We ran HSE06-D3(BJ)//r2SCAN+rVV10 on the etch step (*N)2(*NH)Si(OCH3) + HF(g) + H2O(g) → (*N)2SiF(OCH3)···*NH2 + H2O(g) (HF adding across the Si-N back bond (to *NH), with H2O as the proton's relay) on β-Si3N4(0001) with 6.0 NH2 and 6.0 NH per nm² (1.50 nm² cell) (remark: not checked against measurements) and found that its energy change on co-adsorbing the two unreacted molecules (negative means bound) is -1.33 eV. When the etch step (*O)3Si(OSi(CH3)3) + HF(g) + NH3(g) → (*O)3SiF + NH3(g) + Si(CH3)3(OH)(g) (HF replacing OSi(CH3)3, with NH3 as the proton's relay) on TMS-functionalized amorphous SiO2 with 2.1 O-TMS groups/nm² and 2.1 OH groups/nm² (at the Si that starts bonded to O at 1.59, O at 1.61, O at 1.65 and O at 1.65 Å, whose 1.59 Å bond breaks, 1.45 nm² cell) is calculated with HSE06-D3(BJ)//r2SCAN+rVV10 (remark: not checked against measurements; one patch of a glass that a learned potential made; one site of one small amorphous model), the energy change on co-adsorbing the two unreacted molecules (negative means bound) is -1.41 eV, the reaction energy ΔEr (free reactants → free products) is 0.19 eV, the reaction energy from separated reactants to adsorbed products is -0.59 eV and the ΔE_des for removal of both gas-phase products is 0.79 eV.